Calculated properties

r2SCAN run on Zr6Nb3C2N7 [R-3m], (01-15) surface finished: E_surf = 2.2 J/m²
r2SCAN run on Ga2O3 [Pbcn], (211) surface finished: E_surf = 1.3 J/m²
r2SCAN+rVV10 run on MgPtTe [F-43m], (111) surface finished: E_surf = 1.0 J/m²
r2SCAN run on Nb15Al3Sn2 [R-3], (10-17) surface finished: E_surf = 2.2 J/m²
r2SCAN run on monoclinic Pd-Au-Al compound Pd8AuAl2(010) surface [C2/m, #12] finished: E_surf = 1.6 J/m²
r2SCAN run on orthorhombic Mg2GaSbN4(110) surface [Pmn21, #31] finished: E_surf = 1.4 J/m²
r2SCAN run on AlMoO4F [C2/c], (10-2) surface (remark: perhaps lowered by a distortion) finished: E_surf = 0.6 J/m²
r2SCAN+rVV10 run on orthorhombic Zn2SnTe4 (zinc tin telluride) [Pmn21, #31], (110) slab finished: E_surf = 0.4 J/m²
r2SCAN run on Na2BeSiO4 [I-4], (100) surface finished: E_surf = 0.8 J/m²
r2SCAN run on tetragonal YMn2SnSi (yttrium manganese tin silicide) [I4mm, #107], (103) slab finished: E_surf = 1.0 J/m²
r2SCAN run on rhombohedral Fe3NiGe4 (iron nickel germanide) [R3, #146], (11-23) slab finished: E_surf = 1.2 J/m²
r2SCAN run on tetragonal LiZnCo4Mo2N8(102) surface [P-42m, #111] finished: E_surf = 1.5 J/m²
r2SCAN run on rhombohedral Ba2Sr2MnFeTaWO12(11-20) surface [R3, #146] finished: E_surf = 1.1 J/m²
r2SCAN run on ScTiTa2B8 [Pmmm], (001) surface finished: E_surf = 3.5 J/m²
r2SCAN run on CoAuO2 [P63/mmc], (10-10) surface, no spin finished: E_surf = 1.3 J/m²
r2SCAN run on orthorhombic Ti2NiB3 (titanium nickel boride) [Cmcm, #63], (151) slab, spin-paired calculation finished: E_surf = 3.0 J/m²
r2SCAN run on ZrTaN3 [R3c], (01-12) surface finished: E_surf = 1.7 J/m²
r2SCAN run on monoclinic Ba2Mn2O5 (barium manganese oxide) [C2, #5], (011) slab (remark: may be polar) finished: E_surf = 1.0 J/m²
r2SCAN run on tetragonal Na-Mg-In compound Na2MgIn7(111) surface [P-4m2, #115] (remark: perhaps lowered by a distortion) finished: E_surf = 0.5 J/m²
r2SCAN+rVV10 run on Cd8Te7Se [F-43m], (210) surface finished: E_surf = 0.6 J/m²
r2SCAN run on monoclinic MoMnC (molybdenum manganese carbide) [P2/m, #10], (10-1) slab finished: E_surf = 2.8 J/m²
r2SCAN+rVV10 run on tetragonal Cs2SrCdI6 (cesium strontium cadmium iodide) [I4/m, #87], (112) slab finished: E_surf = 0.3 J/m²
r2SCAN run on rhombohedral Fe-Ga compound Fe3Ga2(0001) surface [R-3m, #166] finished: E_surf = 1.4 J/m²
r2SCAN+rVV10 run on cubic Li3NbTe4 (lithium niobium telluride) [P-43m, #215], (311) slab (remark: perhaps lowered by a distortion) finished: E_surf = 0.4 J/m²